Computed values

r2SCAN on HSE06 geometries gives a S–Ti defect pair (S_O–Ti_Hf) in m-HfO2 (charge -1, spin 1/2, on the O site with 3 Hf at a mean 2.08 Å, about C1 symmetry, nucleus: O with 1 Ti at 2.02 Å and 3 Hf at 2.10 to 2.20 Å, 2.02 Å from the atom with the most spin) (remark: in a test radical the isotropic part was over 25% off the all-electron value) an isotropic hyperfine interaction with the oxygen-17 nucleus of -0.40 MHz and a ¹⁷O anisotropic HFCC A_aniso (A∥ = A_iso + 2A_aniso) of -2.59 MHz.